Simulation summary

Crystal, Theory, Remark, "Standard deviation over samples of the transition level (+1/-1, between each charge's most stable site) [eV]"
hydrogen interstitial (H_i) in a-In-Hf-Zn-O with In:Hf:Zn = 3:1:2, DFT (r2SCAN), "a learned potential made the glass; not checked against measurements; the RPA puts such levels lower in energy; some of its traps are shallow in r2SCAN, and may ionise in a larger cell", 0.20